Calculated properties

SiBr3N(CH3)2–TiSi2(131) adsorption system (Strukturbericht C54 substrate, Si/Ti termination, Miller indices in the a < b < c setting); r2SCAN+rVV10//rev-vdW-DF2 (remark: the same calculation in rev-vdW-DF2 missed its lab check; some starts fell apart, so it may be short-lived); energy of adsorption (negative = exothermic): -1.39 eV; ΔE_form against gas-phase CH4, NH3, SiH4, HBr and H2: -2.24 eV
AlI3/CoAl(110) adsorption system (Al/Co-terminated, 3.3 PF3/nm² preadsorbed), 0.91 nm² cell; r2SCAN+rVV10//rev-vdW-DF2 (remark: the same calculation in rev-vdW-DF2 missed its lab check on clean surfaces; an adsorbed state may be short-lived; the slab's lower magnetic state isn't used); energy of adsorption (negative = exothermic): -2.66 eV
H2 + bare rutile TiO2(110) system, coverage 0.87 per nm², intact; RPBE-D3//r2SCAN+rVV10 (remark: depends on the slab's thickness); adsorption energy, defined as E(adsorbate/surface) − E(surface) − E(free adsorbate): -0.16 eV
adsorbed ScBr3 on Al3Sc(111) (mixed Al/Sc termination, Al precoverage 16.4 nm⁻²), 1.16 nm² cell; RPBE//rev-vdW-DF2 (remark: the same calculation in rev-vdW-DF2 missed its lab check on clean surfaces; the surface itself rearranges); energy of adsorption (negative = exothermic): -1.84 eV; adsorption energy difference from the bare surface (positive if weaker): 0.13 eV
SiH2Cl2 adsorbed on Si-terminated NiSi2(111) precovered with 8.7 Cl per nm², 1.15 nm² cell; optB88-vdW//rev-vdW-DF2 (remark: the same calculation in rev-vdW-DF2 missed its lab check on clean surfaces; the surface itself rearranges); energy of adsorption (negative = exothermic): -0.37 eV; adsorption energy difference from the bare surface (positive if weaker): 0.08 eV
WF6 adsorbate on NH2-modified α-cristobalite SiO2(101) (NH2: 4.9 nm⁻²), coverage 0.61 per nm², intact; RPBE-D3//r2SCAN+rVV10 (remark: not checked against measurements; the surface is metastable, as it has a lower form); adsorption energy, defined as E(adsorbate/surface) − E(surface) − E(free adsorbate): -0.58 eV
SiHCl3 adsorbed on Co/Si-terminated CoSi(100) precovered with 1.3 iPr-amd per nm², 1.56 nm² cell, iPr-amd: N,N'-diisopropylacetamidinate; rev-vdW-DF2 (remark: this method missed its lab check on clean surfaces); energy of adsorption (negative = exothermic): -0.47 eV
B2H6 on the fluorinated rutile SnO2(110) surface carrying 4.7 terminal and 4.7 bridging F atoms per nm², coverage 0.78 per nm², intact; rev-vdW-DF2//r2SCAN+rVV10 (remark: not checked against measurements; depends on the slab's thickness; at best metastable, as a reacted form is lower in r2SCAN+rVV10); adsorption energy, defined as E(adsorbate/surface) − E(surface) − E(free adsorbate): -0.25 eV
CH3 on the Al/Ni-terminated (110) facet of NiAl after preadsorption of 3.7 Cp rings per nm², 1.64 nm² cell; RPBE//rev-vdW-DF2 (remark: the same calculation in rev-vdW-DF2 missed its lab check on clean surfaces); energy of adsorption (negative = exothermic): -1.01 eV
CH3Cl adsorbed on Al-terminated D023-ZrAl3(110); r2SCAN+rVV10//rev-vdW-DF2 (remark: the same calculation in rev-vdW-DF2 missed its lab check); energy of adsorption (negative = exothermic): -0.38 eV; E_form (ref. CH4(g), HCl(g), H2(g)): 0.56 eV
Cl2 adsorbate on a substrate-free WSe2 monolayer, coverage 0.66 per nm², intact; r2SCAN+rVV10 (remark: not checked against measurements); adsorption energy, defined as E(adsorbate/surface) − E(surface) − E(free adsorbate): -0.29 eV
NH3 coadsorbed with acac on Ir(211) (acac preadsorbed at 1.6 nm⁻²), 1.82 nm² cell, acac: acetylacetonate; rev-vdW-DF2 (remark: this method missed its lab check on clean surfaces; the layer rearranges into a lower form than its reference; the search may have missed a lower arrangement of the layer); energy of adsorption (negative = exothermic): -1.46 eV
HI adsorbed on Ru(0001) precovered with 5.9 C2H5 per nm², 1.02 nm² cell; RPBE//rev-vdW-DF2 (remark: the same calculation in rev-vdW-DF2 missed its lab check on clean surfaces); energy of adsorption (negative = exothermic): 0.09 eV
WO2Cl2 on the Si-terminated tetragonal WSi2(112) surface at an initial W coverage of 18.5 atoms/nm², 1.24 nm² cell; rev-vdW-DF2 (remark: this method missed its lab check on clean surfaces; the surface itself rearranges; an adsorbed state may be short-lived; it may split as it lands; the layer is metastable); energy of adsorption (negative = exothermic): -7.76 eV
adsorbed C2H4 on Si(111):Cl with every surface Si site bearing one Cl, coverage 0.87 per nm², intact; HSE06-D3//r2SCAN+rVV10 (remark: not checked against measurements); adsorption energy, defined as E(adsorbate/surface) − E(surface) − E(free adsorbate): -0.18 eV
adsorbed AlH(CH3)2 on RhAl(110) (mixed Al/Rh termination, Al precoverage 15.8 nm⁻²), 1.01 nm² cell; r2SCAN+rVV10//rev-vdW-DF2 (remark: the same calculation in rev-vdW-DF2 missed its lab check on clean surfaces); energy of adsorption (negative = exothermic): -1.54 eV
N2O adsorbed on Mo(110) precovered with 8.9 Cl per nm², 1.12 nm² cell; r2SCAN+rVV10//rev-vdW-DF2 (remark: the same calculation in rev-vdW-DF2 missed its lab check on clean surfaces; the layer rearranges into a higher form than its reference, and a lower one may exist; an adsorbed state may be short-lived); energy of adsorption (negative = exothermic): -1.25 eV
HMe-amd adsorbed on Co/Si-terminated CoSi2(110), HMe-amd: N,N'-dimethylacetamidine; optB88-vdW//rev-vdW-DF2 (remark: the same calculation in rev-vdW-DF2 missed its lab check); energy of adsorption (negative = exothermic): -2.00 eV; E_form (ref. CH4(g), NH3(g), H2(g)): 2.49 eV
SiH3CH3 on the Si-terminated (110) surface of Mo3Si precovered with 7.4 Br/nm², 1.35 nm² cell; optB88-vdW//rev-vdW-DF2 (remark: the same calculation in rev-vdW-DF2 missed its lab check on clean surfaces); energy of adsorption (negative = exothermic): -0.31 eV
Ru(EtCp)2 adsorbed on bare monoclinic HfO2(001), coverage 0.95 per nm², intact; RPBE-D3//r2SCAN+rVV10 (remark: not checked against measurements; partly dissociated, with a bond stretched by over 18%; the surface is metastable, as it has a lower form; a bond of the surface opens); adsorption energy, defined as E(adsorbate/surface) − E(surface) − E(free adsorbate): -0.71 eV
adsorbed PH3 on Ge(110):H with every surface Ge site bearing one H, coverage 0.74 per nm², intact; HSE06-D3//r2SCAN+rVV10 (remark: not checked against measurements); adsorption energy, defined as E(adsorbate/surface) − E(surface) − E(free adsorbate): -0.22 eV
AlEt3 adsorbed on bare bixbyite In2O3(111), coverage 0.56 per nm², intact; rev-vdW-DF2//r2SCAN+rVV10 (remark: not checked against measurements; counts from the monomer, though the vapour can be largely dimers; at best metastable, as a reacted form is lower in r2SCAN+rVV10); adsorption energy, defined as E(adsorbate/surface) − E(surface) − E(free adsorbate): -2.07 eV
WF6 adsorbed on hydroxylated tetragonal SrTiO3(001), SrO-ended, with 3.3 OH that bridge two Sr and 3.3 lattice OH per nm², coverage 0.83 per nm², intact; ωB97M-V//r2SCAN+rVV10 (remark: not checked against measurements; the real surface's reconstruction is left out; the surface is metastable, as it has a lower form; a bond of the surface opens); adsorption energy, defined as E(adsorbate/surface) − E(surface) − E(free adsorbate): -3.45 eV
Al(CH3CH(CH2)CH3)3 adsorbed on Al/Ru-terminated RuAl(110); optB88-vdW//rev-vdW-DF2 (remark: the same calculation in rev-vdW-DF2 missed its lab check); energy of adsorption (negative = exothermic): -2.66 eV; formation energy E_f with respect to solid aluminum and gaseous CH4 and H2: 4.92 eV
GaMe3 adsorbed on GaN(10-10), with one F on each top Ga and one H on each top N, coverage 1.01 per nm², intact; ωB97M-V//r2SCAN+rVV10 (remark: not checked against measurements; at best metastable, as a reacted form is lower in r2SCAN+rVV10); adsorption energy, defined as E(adsorbate/surface) − E(surface) − E(free adsorbate): -0.87 eV
Si2Cl6 on the Si-terminated (10-12) surface of TaSi2 precovered with 15.7 F/nm², 1.53 nm² cell; rev-vdW-DF2 (remark: this method missed its lab check on clean surfaces; the surface itself rearranges; the layer rearranges into a lower form than its reference; the layer has a lower arrangement that the search missed; the search may have missed a lower arrangement of the layer; may include a further rebuilding of the surface); energy of adsorption (negative = exothermic): -0.41 eV; adsorption energy difference from the bare surface (positive if weaker): 0.12 eV
CHF3 adsorbed on bare Pt(111), coverage 0.94 per nm², intact; rev-vdW-DF2 (remark: the same calculation in r2SCAN+rVV10 missed its lab check); adsorption energy, defined as E(adsorbate/surface) − E(surface) − E(free adsorbate): -0.19 eV
GaEt3 adsorbed on bare AlN(10-10), coverage 1.08 per nm², intact; rev-vdW-DF2//r2SCAN+rVV10 (remark: not checked against measurements; at best metastable, as a reacted form is lower in r2SCAN+rVV10); adsorption energy, defined as E(adsorbate/surface) − E(surface) − E(free adsorbate): -2.44 eV
MoO2Cl2 on the Si-terminated tetragonal MoSi2(112) surface at an initial I coverage of 5.6 atoms/nm², 1.24 nm² cell; rev-vdW-DF2 (remark: this method missed its lab check on clean surfaces; the surface itself rearranges; the layer rearranges into a higher form than its reference, and a lower one may exist; the search may have missed a lower arrangement of the layer); energy of adsorption (negative = exothermic): -1.68 eV
SiF4 adsorbed on a freestanding MoS2 monolayer with one S vacancy per 16 top-layer S sites, coverage 0.72 per nm², intact; RPBE-D3//r2SCAN+rVV10 (remark: not checked against measurements); adsorption energy, defined as E(adsorbate/surface) − E(surface) − E(free adsorbate): -0.25 eV
SiH(NMe2)3 adsorbed on Si0.5Ge0.5(100)-(2×1), with one Cl on each dimer atom, coverage 0.82 per nm², intact; RPBE-D3//r2SCAN+rVV10 (remark: not checked against measurements; the gap nearly closes, so it's sensitive to the cell and method; one random arrangement of the alloy); adsorption energy, defined as E(adsorbate/surface) − E(surface) − E(free adsorbate): -0.47 eV
N2 on the Al/Cu-terminated η2-CuAl(001) surface, with a the longest and b the shortest cell axis; optB88-vdW//rev-vdW-DF2 (remark: the same calculation in rev-vdW-DF2 missed its lab check); energy of adsorption (negative = exothermic): -0.24 eV; formation energy relative to NH3(g) and H2(g): 1.30 eV